Simulation summary

With r2SCAN+rVV10, we obtain for the etch step (*O)3Si(OH) + HF(g) + H2O(g) → (*O)3SiF + H2O(g) + H2O(g) (HF replacing OH, with H2O as the proton's relay) on amorphous SiO2 with 1.4 × 10¹⁴ free OH groups/cm² (at the Si that starts bonded to O at 1.62, O at 1.63, O at 1.65 and O at 1.66 Å, whose 1.62 Å bond breaks, 1.45 nm² cell) (remark: one patch of a glass that a learned potential made; one site of one small amorphous model; the surface is metastable, as it has a lower form) a slab valence band maximum (VBM) including surface states, relative to vacuum, before reaction of -8.00 eV, a slab LUMO energy vs. vacuum before the reaction step of -2.21 eV, a position of the slab's highest occupied electronic level after the step and loss of any gaseous product (vacuum level set to zero) of -8.06 eV and a vacuum-referenced energy of the slab's lowest unoccupied state after reaction and desorption of any volatile product of -2.28 eV.